{"formula": "GaAl7N8", "sg": "Cm", "case": "Ta_i, chemically ordered alloy", "xc": "r2SCAN", "remark": "the spin is unsure; a lower state may be missing", "local moment on the Ta atom (charge +1, in its PAW sphere) [μB]": 1.15, "local moment on the Ta atom (charge 0, in its PAW sphere) [μB]": 0.29}
{"formula": "amorphous SiO2 with OH (rearranged, 5.5 HF adsorbed per nm²)", "case": "removal of one surface atom as H2O(g), cell area 1.45 nm²", "xc": "HSE06//r2SCAN+rVV10", "remark": "not checked against measurements; a rebuilt layer, which a real surface needn't reach; an upper bound; one patch of a glass that a learned potential made", "removal energy (at the easiest site found, with any ligands taken from the surface) [eV]": 0.36}
{"formula": "amorphous oxide with a metal composition of In:Ga:Zn = 4:1:1", "case": "O atom (bonded to 3 In and 1 Zn at 2.09 to 2.28 Å), defect-free, melt-quenched sample 4", "xc": "r2SCAN", "remark": "such values missed their lab check; a learned potential made the glass", "quadrupole coupling C_Q of ¹⁷O [MHz]": 1.45, "field-gradient asymmetry η": 0.43}
{"formula": "diamond cubic Si", "sg": "Fd-3m", "case": "Ir on Si's site, charge +1, no free-carrier scattering, 1e20 defects/cm³, 300 K, relaxation-time approximation", "xc": "PBEsol (partly with r2SCAN force constants) + T-matrix and Boltzmann transport", "remark": "the same calculation in r2SCAN missed its lab check on dopants that give free carriers; from a small supercell, whose images affect the defect strongly", "phonon frequency (below which 50% of the heat is carried) [THz]": 3.0, "phonon mean free path (below which 50% of the heat is carried) [nm]": 97}
{"formula": "platinum (Pt)", "sg": "Fm-3m", "case": "shear displacement of 1/6[11-2] across the (111) slip plane, stretched by 3% perpendicular to the plane, with the work term for that constant stress included", "xc": "r2SCAN", "remark": "not checked against measurements; the energy rises all the way to the end", "unstable stacking fault energy (relaxed only along the normal) [mJ/m²]": 247, "fraction of the slip at the energy's maximum (relaxed only along the normal)": 1}
{"formula": "4H-SiC(0001) covered with H", "case": "reaction SiH3(g) + H* → SiH4(g) (abstraction by a radical) at a surface Si atom, surface supercell of 0.98 nm²", "xc": "transition-state theory on RPBE//r2SCAN+rVV10", "remark": "r2SCAN+rVV10 missed its lab check on barriers; a barrierless path may exist", "log10 of the rate of crossing the barrier in s⁻¹ (from the gas at 1 Torr, per free site, 1100 °C)": 4.3}
{"formula": "low-density a-InGaZnO4 model with ρ = 5.24 g·cm⁻³", "case": "O atom (bonded to 2 In and 1 Ga; to 1 In, 1 Ga and 1 Zn without the defect; 3.23 Å from the defect) at an O vacancy holding one H (charge +1; as H on metal; the missing O was bonded to 2 In and 2 Zn; nearest metals In at 2.2 Å, Zn at 2.3 Å, Zn at 3.2 Å, In at 3.3 Å and Ga at 3.5 Å)", "xc": "r2SCAN", "remark": "such values missed their lab check; a learned potential made the glass; includes a lasting rearrangement of the glass", "quadrupole coupling C_Q of ¹⁷O [MHz]": 4.43, "field-gradient asymmetry η": 0.61}
{"formula": "amorphous oxide with a metal composition of In:Ga:Zn = 1:1:4", "case": "H atom (neighbours Zn at 1.80 Å (which has 3 O), Zn at 1.83 Å (3 O), Zn at 1.99 Å (3 O); nearest O at 2.68 and 2.71 Å; H at 2.27 Å) at an O vacancy holding two H (charge +1; as two H on metals; the missing O was bonded to 1 In and 3 Zn; nearest metals Zn at 1.8 Å, Zn at 1.9 Å, Zn at 2.1 Å, In at 2.6 Å and Ga at 3.2 Å)", "xc": "r2SCAN", "remark": "a learned potential made the glass; this form is never the stable one in HSE06", "isotropic ¹H hyperfine coupling [MHz]": 275, "principal ¹H hyperfine value (smallest in size) [MHz]": 272, "principal ¹H hyperfine value (middle in size) [MHz]": 273, "principal ¹H hyperfine value (largest in size) [MHz]": 279}
{"formula": "pair of neutral Be and I atoms in vacuum", "case": "lowest-energy electronic solution found, interaction potential in units of the bare nucleus–nucleus Coulomb energy", "xc": "scalar-relativistic r2SCAN", "remark": "not checked against measurements", "screening function (1 Å apart)": 0.0166, "screening function (1.1 Å apart)": 0.0124, "screening function (1.2 Å apart)": 0.00897, "screening function (1.3 Å apart)": 0.00617, "screening function (1.4 Å apart)": 0.00393, "screening function (1.5 Å apart)": 0.00217}
{"formula": "an In dangling bond (backed by two As and one O) near the interface of HfO2 on In-terminated InAs(001)", "case": "0.3 Å into the InAs from interface 1, the upper cation-terminated (001) face of InAs against HfO2, total charge +1, reaction: In-H + H on an anion → bare In + H2", "xc": "r2SCAN + harmonic transition-state theory", "remark": "one path at one site in one model; only H's modes are counted; no tunnelling; not checked against measurements", "kinetic isotope effect on the forward rate, hydrogen over deuterium (at 125 °C)": 2.7, "kinetic isotope effect on the forward rate, hydrogen over deuterium (at 400 °C)": 2.0, "kinetic isotope effect on the reverse rate, hydrogen over deuterium (at 125 °C)": 1.9, "kinetic isotope effect on the reverse rate, hydrogen over deuterium (at 400 °C)": 1.9}
{"formula": "cubic aluminum antimonide", "case": "B_i", "xc": "r2SCAN+rVV10", "remark": "the spin is unsure; a lower state may be missing", "unpaired electrons (charge 0)": 1, "unpaired electrons (charge -1)": 0.0, "local moment on the B atom (charge 0, in its PAW sphere) [μB]": 0.22}
{"formula": "interstitial H in amorphous In-Ga-Zn oxide (In:Ga:Zn = 2:3:1)", "case": "174-atom sample no. 1, Fermi level at the conduction band minimum, against ½H2", "xc": "DD-PBE0", "remark": "a learned potential made the glass; the activation energy is too high, to judge by measurements", "lowest formation energy plus long-range migration barrier (charge +1) [eV]": 0.96}
{"formula": "amorphous In-Ga mixed oxide with a molar In-to-Ga ratio of 1:5", "case": "Ga atom (bonded to 4 O at 1.85 to 1.89 Å) (the higher in coupling of 2 such), defect-free, melt-quenched sample 2", "xc": "r2SCAN", "remark": "such values missed their lab check; a learned potential made the glass", "quadrupole coupling C_Q of ⁷¹Ga [MHz]": 20.9, "field-gradient asymmetry η": 0.67}
{"formula": "nitrogen-doped polar orthorhombic ZrO2 (space group Pca2_1), N on 3.12% of anion sites, compensating V_O on 1.56% of O sites", "case": "Zr32O61N2 cell, single-domain (111) film at 0% equibiaxial strain, index 1 for the long axis and 3 for the direction of polarization with respect to fluorite", "xc": "PBEsol", "remark": "not checked against measurements", "piezoelectric constant e33 [C/m²]": -1.23, "piezoelectric constant e31 [C/m²]": -1.25, "piezoelectric constant e32 [C/m²]": -1.54, "piezoelectric constant e15 [C/m²]": -0.19, "piezoelectric constant e24 [C/m²]": 0.74}
{"formula": "Be/Zr co-substituted wurtzite AlN with cation-site fractions of 4.17% Be and 4.17% Zr", "case": "zero stress, one Al44Be2Zr2N48 special quasirandom structure (SQS), single-domain", "xc": "PBEsol", "remark": "the same calculation in r2SCAN+rVV10 missed its lab check", "piezoelectric constant d33 [pm/V]": 7.5, "piezoelectric constant d31 [pm/V]": -3.0, "piezoelectric constant d15 [pm/V]": -3.1, "piezoelectric constant d33,f of a clamped film (along c) [pm/V]": 5.40}
{"formula": "an isolated pair of neutral Rb and Rh atoms", "case": "lowest electronic state found", "xc": "scalar-relativistic r2SCAN", "energy of the next electron configuration found above the lowest (0.35 Å apart) [eV]": 0.75, "energy of the next electron configuration found above the lowest (0.4 Å apart) [eV]": 0.76, "energy of the next electron configuration found above the lowest (0.45 Å apart) [eV]": 0.84, "energy of the next electron configuration found above the lowest (0.6 Å apart) [eV]": 0.37, "energy of the next electron configuration found above the lowest (2 Å apart) [eV]": 0.66, "energy of the next electron configuration found above the lowest (2.2 Å apart) [eV]": 0.01}
{"formula": "monoclinic zirconia", "case": "Ru_i", "xc": "DD-RSH-CAM", "distance from the Ru atom to its nearest neighbour, O (charge -2) [Å]": 2.00}
{"formula": "(2×1)-reconstructed Si0.5Ge0.5(100) surface with each dimer atom terminated by one chlorine atom", "case": "etch step (*Ge)(*Si)(*SiCl)GeCl + Cl2(g) → (*Si)(*SiCl)GeCl2 + *GeCl (Cl2 breaking the Ge-Ge back bond), at the Ge that starts bonded to Cl at 2.16, Si at 2.40, Si at 2.47 and Ge at 2.44 Å, whose 2.44 Å bond breaks, 1.22 nm² cell", "xc": "r2SCAN+rVV10", "remark": "one random arrangement of the alloy", "change in the cell's outward dipole (at the transition state, from the surface before the step) [e Å]": -0.20, "change in the cell's outward dipole (with the products adsorbed, from the surface before the step) [e Å]": -0.05}
{"formula": "pair of neutral Ar and Cs atoms in vacuum", "case": "lowest state identified, spin-unrestricted SCF", "xc": "scalar-relativistic r2SCAN", "remark": "spin-contaminated, so the true ground state's may differ", "net number of unpaired spins (0.3 Å apart)": 3}
{"formula": "a-Al2O3/a-InGaZnO4 interface with a nearby oxygen vacancy", "case": "z = 5.1 Å into a-Al2O3 (z = 0 at interface 1), bonding neighbors: 4 Al", "xc": "HSE06", "remark": "one site in one model; one charge is only metastable; a nearby site is lower; a lower state of another sort isn't counted; a lower structure may be missing; this method missed its lab check; includes rebonding", "mass-weighted displacement ΔQ between the charge states (+2/0) [amu^½ Å]": 9.2}
{"formula": "clean W(110)", "case": "surface W atom (bonded to 2 H and 10 W; level with the adsorbate-free surface's top heavy atom) beside the adsorbed product of the step H2 → H* + H* (H2 dissociates at a bond to H), coverage = 0.88/nm2", "xc": "RPBE ΔSCF on r2SCAN+rVV10 geometries", "remark": "its lab check passed, but had no case like this; the product may have lower forms", "core-level W 4f7/2 binding energy (from the Fermi level, calibrated to one measured line) [eV]": 31.26, "core-level W 4f7/2 binding-energy shift (relative to the substrate's own line) [eV]": -0.13}
{"formula": "regular O atom near the a-Al2O3/a-InGa3Zn2O8 interface", "case": "3.9 Å into the amorphous InGa3Zn2O8 from interface 2, total charge +1, reaction: O-H → H on another O, sought towards the channel's middle", "xc": "r2SCAN + transition-state theory with a kT/h prefactor", "remark": "one path at one site in one model; not checked against measurements", "log10 of the zero-point-corrected reverse rate per second (at 125 °C)": 3.7, "log10 of the zero-point-corrected reverse rate per second (at 400 °C)": 7.7}
{"formula": "hydroxylated monoclinic HfO2(-111), with 2.3 terminal OH and 2.3 bridging OH per nm²", "case": "reaction O-H* + AlCl3 → O-AlCl2* + HCl (first ligand exchange), simulation cell of area 1.31 nm²", "xc": "HSE06-D3(BJ)//r2SCAN+rVV10", "remark": "other bonds change too; the saddle covers only part of the step; the saddle may be that of another motion", "theoretical gap of the thin slab with its surface states (at the transition state) [eV]": 5.64}
{"formula": "β-phase Ga2O3 (C2/m) at a doping level of 3.2×10²¹ cm⁻³ (Si substituting for 8.33% of the Ga atoms)", "case": "ordered neutral dopants, site CN = 4 (O neighbors), undoped-host lattice (r2SCAN), w/o SOC", "xc": "HSE06 on r2SCAN geometries", "remark": "not checked against measurements", "number of free electrons per dopant": 1, "theoretical band gap of the undoped host [eV]": 4.151}